DFT results

1. Ir6UGe6 [P6/mmm]: HSE (remark: not the ground state) DOS near EF (about ±0.4 eV) 0.224 states/eV per atom, spin polarisation in the vicinity of the Fermi level -2.42 %, largest local spin magnetic moment μ_spin 1.852 μ_B